{"formula": "monoclinic Ba2SiS4", "sg": "P21/m", "case": "free holes", "xc": "HSE06 with spin–orbit coupling", "Seebeck coefficient at 900 K (doping 1e+18 per cm³) [μV/K]": 742, "Seebeck coefficient at 900 K (doping 1e+19 per cm³) [μV/K]": 543, "Seebeck coefficient at 900 K (doping 1e+20 per cm³) [μV/K]": 346, "Seebeck coefficient at 900 K (doping 1e+21 per cm³) [μV/K]": 159}